We ran r2SCAN on GaB2As2Sb (Imm2) and found that its unit-cell parameter a is 3.639 Å, its unit cell dimension b is 11.20 Å, its lattice parameter c is 5.260 Å, its density ρ is 5.621 g/cc, its ⟨dNN⟩ is 2.180 Å and its minimum first-shell coordination distance d_min of B is 2.087 Å.
When AuFe (R3̄m, #166) (non-spin-polarized) is calculated with OFR2, the density of states within about 0.4 eV of the Fermi energy is 2.078 states/eV per atom and the relative energy vs. the run started from ferromagnetic order is 929.6 meV per Fe atom.
We ran SevenNet-l3i5 (machine-learned potential) on ordered Mg₀.₆Hg₀.₂Zn₀.₂S (R3m, #160) ((112̄0) in-plane biaxial strain of +1.5%) and found that its total energy per atom referenced to zero strain is 2.903 meV per atom and its ⟨σ∥⟩ (tension positive) is 1.335 GPa.
When Al₃Cu (Pm3̄m, #221) is calculated with r2SCAN, the density of states within about 0.2 eV of the Fermi energy is 0.358 states/eV per atom and the average band velocity magnitude at EF is 12.41 10⁵ m/s.
We ran HSE06+D3 on ordered In₀.₅Al₀.₅Cl₃ (C2, #5) (+1.5% strain applied along the [100] axis) and found that its atomic volume is 25.6 Å^3/atom.
We ran PET-OMat-S (machine-learned potential) on Ni₆SiTi (P4/mmm, #123) and found that its atomic volume is 11.2 Å^3/atom.
When cinnabar (HgS) (P3₂21, #154) (+1.5% shear, axes [11̄00] and [112̄0]) is calculated with GLLB-SC, the calculated Eg (direct) is 2.884 eV. In experiments on unstrained HgS (cinnabar (alpha), P3121), the band gap is 2.1 eV (direct).
When Cd₂P₂Ra (P3̄m1, #164) is calculated with PET-MAD-S 1.6 (machine-learned potential) (remark: without LO-TO splitting), the top zone-centre optical mode is 287 cm-1.
We ran LDA on Mg4ZnSe5 (R-3m) (remark: doubtful: it includes the strain energy of another functional's geometry) and found that its E_form is -1.15 eV per atom.
When Ca₃PbSe₄ (I4/mmm, #139) is calculated with TM, the electron band mass is 0.18 mₑ.
We ran r²SCAN+rVV10 on HfPt2Se6 (C2/m) and found that its directional harmonic mean hole mass ⟨1/mh*⟩⁻¹ is 0.678 mₑ.
When Sr2CuGe (R3m) is calculated with MACE-MPA-0 (machine-learned potential), the arithmetic mean of the Voigt and Reuss shear moduli is 12.93 GPa, the polycrystalline Young's modulus (Hill) is 32.78 GPa, the C11 is 61.02 GPa, the C12 is 12.35 GPa, the C13 is 11.18 GPa and the C33 is 31.07 GPa.
When AgK₅O₂Te (P4/mmm, #123) is calculated with r2SCAN, the E_form is -1.17 eV per atom.
We ran PBEsol on O₄WY (Cmmm, #65) ((010) in-plane biaxial strain of +1.5%) and found that its atomic volume is 13.2 Å^3/atom.
We ran rSCAN on 1T-ZrTe2 (P-3m1) (+1.6% uniaxial strain along [1-100], other dimensions held) and found that its calculated VBM–CBM gap is 0.00 eV.
When C₁₈H₁₀S₄ (P1̄, #2) is calculated with evGW0@r²SCAN, the calculated VBM–CBM gap is 2.27 eV.